First-principles data

We ran HSE06 on an O vacancy with added H near the interface of amorphous Al2O3 on amorphous InGaZnO4 (2.0 Å into the amorphous Al2O3 from interface 1) (remark: one site in one model; a lower structure may be missing; the passivant doesn't stay bonded at the defect; its depth differs with its charge; not checked against measurements) and found that its E_b(H) at constant q = +2 (vs. free H atom, E_b > 0 means bound) is 2.00 eV.
We ran HISS on the P_Si–H complex near the Si(001)/SiO2 interface (depth in Si = 3.7 Å, relative to interface 1) (remark: one site in one model; not checked against measurements) and found that its H binding energy with respect to the isolated atom, Fermi energy at the valence-band edge of Si (positive if binding is favourable) is 1.36 eV, its binding energy referenced to a single H atom in vacuum (Fermi level midway between the Si VBM and CBM, positive for exothermic binding) is 1.29 eV and its binding energy referenced to a single H atom in vacuum (n-type limit with E_F at the Si CBM, positive for exothermic binding) is 1.99 eV.